Calculated properties

amorphous SiO2 with 4.1 OH per 100 Å² of surface, reaction Mo(CO)6 → Mo(CO)5* + CO at a full inhibitor layer of 1,2,4-triazole (bound by triazole + OH* → C2H2N3* + H2O; 3.4 per nm²), less one molecule per cell,, 1.45 nm² surface unit cell by optB88-vdW//r²SCAN+rVV10 (remark: not checked against measurements; one patch of a glass that a learned potential made; the slab has a lower form) → transition-state energy (relative to the separated reactants) 0.82 eV, activation barrier (from the adsorbed state) 1.68 eV, shift of the transition-state energy by the inhibitor (inhibited less uninhibited surface, each at its best site) 0.68 eV, reaction energy (from the separated reactants to the adsorbed products) 0.42 eV, reaction energy (from the separated reactants to the separated products) 0.84 eV
bare (110) face of tungsten, reaction [C2H5S]* + Mo(CO)6 → [C2H5S]Mo(CO)5* + CO at a full inhibitor layer of ethanethiol (bound by EtSH → C2H5S* + ½ H2; 6.1 per nm²), 1.48 nm² surface unit cell by optB88-vdW//r²SCAN+rVV10 (remark: not checked against measurements; from a constrained structure, not a true saddle) → transition-state energy (relative to the separated reactants) 4.18 eV, activation barrier (from the adsorbed state) 4.63 eV
amorphous Al2O3 with 7.2 OH per 100 Å² of surface, reaction O-H* + WCl5 → O-WCl4* + HCl at a full inhibitor layer of (dimethylamino)trimethylsilane (bound by SiMe3(NMe2) + H* → SiC3H9* + C2H7N; 2.7 per nm²), less one molecule per cell,, 1.11 nm² surface unit cell by HSE06-D3(BJ)//r²SCAN+rVV10 (remark: not checked against measurements; an unconfirmed saddle; one patch of a glass that a learned potential made; the slab has a lower form) → transition-state energy (relative to the separated reactants) -1.53 eV, activation barrier (from the adsorbed state) 0.24 eV, shift of the transition-state energy by the inhibitor (inhibited less uninhibited surface, each at its best site) 0.01 eV
bare (0001) face of ruthenium, reaction HBpin → C6H12BO2* + H* (by C-H scission; HBpin = pinacolborane), 1.01 nm² surface unit cell by RPBE//r²SCAN+rVV10 (remark: r2SCAN+rVV10 missed its lab check on barriers; other bonds change too) → transition-state energy (relative to the separated reactants) 0.89 eV, largest barrier from a minimum on the path itself 0.79 eV
bare C54-TiSi2(001), reaction Ru(tmm)(CO)3 → Ru(tmm)(CO)2* + CO* (Ru(tmm)(CO)3 = tricarbonyl(trimethylenemethane)ruthenium) at a full inhibitor layer of trimethoxy(propyl)silane (bound by Si(nPr)(OMe)3 → SiC5H13O2* + CH3O*; 1.3 per nm²), 1.57 nm² cell by r²SCAN+rVV10 (remark: not checked against measurements; the inhibitors move aside, over an unknown barrier; the slab has a lower form; the top may be a constrained point on the way into the layer) → transition-state energy (relative to the separated reactants) -0.52 eV, shift of the transition-state energy by the inhibitor (inhibited less uninhibited surface, each at its best site) 1.87 eV
TiN(100) (clean surface), reaction MoO2Cl2 → MoO2Cl* + Cl* at a full inhibitor layer of pyridine (bound by pyridine → C5H4N* + ½ H2; 4.5 per nm²), 1.78 nm² surface unit cell by rev-vdW-DF2//r²SCAN+rVV10 (remark: not checked against measurements; from a constrained structure, not a true saddle; the top may be a constrained point on the way into the layer) → transition-state energy (relative to the separated reactants) -0.11 eV, shift of the transition-state energy by the inhibitor (inhibited less uninhibited surface, each at its best site) 3.15 eV
a-Si3N4 with 4.3 NH2/nm² and 4.3 NH/nm², reaction [C4H7O2]* + Ru(tmm)(CO)3 → [C4H7O2]Ru(tmm)(CO)2* + CO (Ru(tmm)(CO)3 = tricarbonyl(trimethylenemethane)ruthenium) at a full inhibitor layer of butanoic acid (bound by nPrCOOH + NH2* → C4H7O2* + NH3; 4.3 per nm²), less one molecule per cell,, 1.16 nm² surface unit cell by r²SCAN+rVV10 (remark: not checked against measurements; an unconfirmed saddle; its edge-sharing tetrahedra may be unusually reactive; one patch of a glass that a learned potential made; the slab has a lower form) → transition-state energy (relative to the separated reactants) 1.58 eV, activation barrier (from the adsorbed state) 2.18 eV
amorphous Si2N2O surface model with NH2, OH and NH groups at respective areal densities of 1.7, 3.4 and 3.4 nm⁻², reaction O-H* + MoCl5 → O-MoCl4* + HCl, 1.18 nm² surface unit cell by rev-vdW-DF2//r²SCAN+rVV10 (remark: r2SCAN+rVV10 missed its lab check on barriers; its edge-sharing tetrahedra may be unusually reactive; one patch of a glass that a learned potential made; the products lie above the transition state; the saddle may be that of another motion; the slab has a lower form) → transition-state energy (relative to the separated reactants) -0.72 eV, largest barrier from a minimum on the path itself 1.11 eV
amorphous HfO2 with 6.7 OH per 100 Å² of surface, reaction O-H* + HfCp2Me2 → O-Hf(C5H5)2Me* + CH4 (HfCp2Me2 = bis(cyclopentadienyl)dimethylhafnium) at a full inhibitor layer of (dimethylamino)trimethylsilane (bound by SiMe3(NMe2) + H* → SiC3H9* + C2H7N; 2.5 per nm²), 1.19 nm² surface unit cell by optB88-vdW//r²SCAN+rVV10 (remark: not checked against measurements; one patch of a glass that a learned potential made) → transition-state energy (relative to the separated reactants) 1.12 eV, activation barrier (from the adsorbed state) 2.13 eV, shift of the transition-state energy by the inhibitor (inhibited less uninhibited surface, each at its best site) 1.58 eV, reaction energy (from the separated reactants to the adsorbed products) -1.21 eV, reaction energy (from the separated reactants to the separated products) -1.01 eV
bare (110) face of molybdenum, reaction MoOF4 → MoF4* + O* at a full inhibitor layer of acetylacetone (enol) (bound by Hacac → C5H7O2* + ½ H2; 3.3 per nm²), 1.54 nm² surface unit cell by rev-vdW-DF2//r²SCAN+rVV10 (remark: not checked against measurements; from a constrained structure, not a true saddle) → transition-state energy (relative to the separated reactants) 0.46 eV, shift of the transition-state energy by the inhibitor (inhibited less uninhibited surface, each at its best site) 3.93 eV
bare (111) face of copper, reaction AlMe2(OiPr) → C5H12AlO* + H* (by C-H scission; AlMe2(OiPr) = isopropoxodimethylaluminium) at a full inhibitor layer of butanethiol (bound by BuSH → C4H9S* + ½ H2; 6.1 per nm²), less one molecule per cell,, 1.48 nm² surface unit cell by optB88-vdW//r²SCAN+rVV10 (remark: not checked against measurements; an unconfirmed saddle; the inhibitors move aside, over an unknown barrier) → transition-state energy (relative to the separated reactants) 0.63 eV, activation barrier (from the adsorbed state) 1.58 eV, shift of the transition-state energy by the inhibitor (inhibited less uninhibited surface, each at its best site) 1.07 eV
amorphous SiC:H with a hydrogen content of 42 at.% (simulation cell Si40C44H60), reaction Si-Si + HF → Si-F + H-Si of one molecule with one Si-Si bond, one 2.4 Å bond screened for low saddle-point energy, nearest neighbours 3 C plus 1 Si for the attacked Si and 3 C plus 1 Si for the leaving Si, whose remaining bonds lie 96°, 101° and 118° from this one by PBE0-D3(BJ) on r²SCAN+rVV10 geometries (remark: barely checked against measurements; the glass is a bond-switching model; other bonds change too; probably about 0.2 eV too low, to judge by coupled cluster on molecules) → transition-state energy (relative to the free gas and the empty glass) 0.89 eV, activation barrier (from the molecule's lowest state beside the bond) 1.22 eV
amorphous InGaZnO4 with 6.9 OH per nm², reaction O-H* + Hf(NMe2)4 → O-Hf(NMe2)3* + HNMe2 (first ligand exchange), 1.16 nm² cell by HSE06-D3(BJ)//r²SCAN+rVV10 (remark: r2SCAN+rVV10 missed its lab check on barriers; a barrierless path may exist; a higher saddle may lie on the way; a lower path may exist; one patch of a glass that a learned potential made) → transition-state energy (relative to the separated reactants) -1.43 eV, reverse barrier (from the adsorbed products) 1.10 eV, overall barrier (largest rise from any state to a later one, desorption included) 0.86 eV
Si27C18O45H54 supercell representing low-k OSG (SiCOH) with 2 terminal methyls per 3 Si, reaction Si-CH3 + H2S → Si-SH + CH4 of one molecule with one Si-CH3 bond, single typical site: bond length 1.85 Å, Si under attack with 3 O and 1 C neighbors, departing C with 3 H and 1 Si neighbors and angles to the bond of 108°, 112° and 113° by r²SCAN+rVV10 (remark: barely checked against measurements; the glass is a bond-switching model; probably about 0.2 eV too low, to judge by coupled cluster on molecules) → transition-state energy (relative to the free gas and the empty glass) 2.30 eV, activation barrier (from the molecule's lowest state beside the bond) 2.61 eV
Si(100)-(2×1), with one H on each dimer atom, reaction [C4H9O3P]H* + Hf(NMe2)4 → [C4H9O3P]Hf(NMe2)3* + HNMe2 (Hf(NMe2)4 = tetrakis(dimethylamido)hafnium) at a full inhibitor layer of butylphosphonic acid (bound by BuPO3H2 + H* → PC4H10O3* + H2; 5.1 per nm²), less one molecule per cell,, 1.18 nm² cell by rev-vdW-DF2//r²SCAN+rVV10 (remark: not checked against measurements) → transition-state energy (relative to the separated reactants) 0.91 eV, activation barrier (from the adsorbed state) 1.52 eV, reaction energy (from the separated reactants to the adsorbed products) 0.29 eV, reaction energy (from the separated reactants to the separated products) -0.31 eV